First-principles data

| Compound | Symmetry | Theory | Remark | top zone-centre optical mode [cm-1] |
|---|---|---|---|---|
| ZrScInAl | I4/mmm | DFT-r2SCAN | without LO-TO splitting | 303 |